Calculated properties

Task: estimate the PBEsol+SOC result for U3O8 (Cmmm) (remark: doubtful).
Answer: N(E) within ~0.4 eV of E_F 0.937 states/eV per atom, maximum site-projected spin moment 0.421 μB and highest atom-resolved orbital moment m_L in absolute value 0.614 μB

Q: What does PET-MAD-S 1.6 (machine-learned potential) give for ScBN2 (P3m1)?
A: The volume is 10.3 A^3/atom.

Q: What does r²SCAN+D3(BJ) give for C4H3N3 (Pc) (+4.5% uniaxial strain along [001]) (remark: doubtful)?
A: The directionally averaged hole effective mass (harmonic mean) is 4.982 mₑ.

Task: estimate the r²SCAN result for MoNi4 (I4/m) (+2% biaxial strain in the (110) plane, other dimensions held).
Answer: N(E) within ~0.2 eV of E_F 1.039 states/eV per atom, energy relative to the unstrained structure 14.34 meV/atom and average in-plane stress (tensile positive) 10.01 GPa

Q: What does GAM give for Ga2AgPt3 (P4/mmm) (remark: doubtful: it relaxed to a cell whose proportions differ from the given one's by over 8%)?
A: The 589 nm reflectivity is 55.52 %, the index of refraction at 589 nm is 2.396, the 589 nm extinction coefficient is 3.165, the index of refraction at 193 nm is 2.004 and the 193 nm extinction coefficient is 1.904.

Task: estimate the WC result for Al4PtSc2Ge2 (I4/mmm).
Answer: calculated band gap 0.00 eV

Q: What does HSE12s give for SnTi3 (Pm-3m) (+1.6% biaxial strain in the (001) plane)?
A: The calculated band gap is 0.00 eV.

As measured, unstrained MnCO3 (calcite type (rhodochrosite), R-3c) has a = 4.777, c = 15.664 Å (299 K, X-ray diffraction). As measured, unstrained MnCO3 (hexagonal, R-3c) has a density of 3.7 g/cm³ (298 K).
Task: estimate the r²SCAN result for calcite-type MnCO3 (+2% uniaxial strain along [0001]).
Answer: unit-cell edge length a 4.752 angstrom, c-axis lattice parameter 15.82 angstrom, D_calc 3.701 g/cm^3, nearest-neighbor distance averaged over all atoms 1.471 angstrom, distance from oxygen to the closest atom in its first coordination shell 1.292 angstrom and d_max from O to its first coordination shell 1.292 angstrom